Computed values

| formula | space group | system | method | remark | ΔE_sub [eV] |
|---|---|---|---|---|---|
| ordered Sc0.8In0.2N | C2/m | substitutional C impurity at the N site (next to 2 In and 4 Sc), 1 out of 15 | PBEsol | doubtful: it includes the strain energy of another functional's geometry | 3.9 |
| AlGa2P3 | P3m1 | substitutional Zn impurity at the Ga site (site 1 of 2), 1 out of 8 | MACE-MPA-0 (machine-learned potential) | - | 0.2 |
| Al5P2As3 | R3m | Zn substituting for Al (site 3 of 5), 1 in 15 | SevenNet-l3i5+D3(BJ) (machine-learned potential) | - | 0.7 |
| AlBN2 | P3m1 | Pb substituting for Al, 1 in 9 | PBE | - | 8.8 |